1. rock-salt vanadium monocarbide in Fm-3m, no. 225: r2SCAN density of states within about 0.4 eV of the Fermi level 0.550 states/eV per atom